DFT results

| Formula | Symmetry | System | Functional | Remark | Electronic density of states near the Fermi level (within about 0.4 eV) [states/eV per atom] |
|---|---|---|---|---|---|
| TiIrGe | P-62c | Ga_Ge defect, substitution level 1/12 | r2SCAN+SOC | doubtful: the average over energy may be far from the value at the Fermi level itself, and can even change the other way | 0.375 |